* 4H-SiC, Be–As complex (Be_Si–As_Si), 4H polytype, charge 0, spin 1/2, on the hexagonal site of Si and the quasi-cubic site of Si, about C1 symmetry, nucleus: C with 3 Si at 1.86 Å, with the most spin: DD-PBE0 on HSE06 geometries ¹³C isotropic hyperfine parameter a_iso 60.6 MHz, ¹³C anisotropic hyperfine parameter b (A∥ = a + 2b) 49.1 MHz, Voronoi atomic spin population ρ 0.529 electrons
* cubic diamond (C), Ga on a lattice site (Ga_C), charge 0, spin 1/2, about C3v symmetry, nucleus: C with 4 C at 1.52 to 1.55 Å, 5.29 Å from the atom with the most spin, mean of 3 alike: DD-PBE0 on HSE06 geometries ¹³C isotropic hyperfine parameter a_iso 2.85 MHz, ¹³C anisotropic hyperfine parameter b (A∥ = a + 2b) 1.27 MHz, Voronoi atomic spin population ρ 0.008 electrons